Calculations on Mo(CO)6 adsorbed on bare amorphous HfO2 (1.19 nm² cell) with r2SCAN+rVV10 (remark: one patch of a glass that a learned potential made) yield a dipole moment change per cell upon adsorption (positive end outward = positive) of 0.61 e Å, a ZPE correction to E_ads of 0.03 eV and a ΔS_ads (harmonic, 250 °C, 1 bar) of -185 J/(mol K).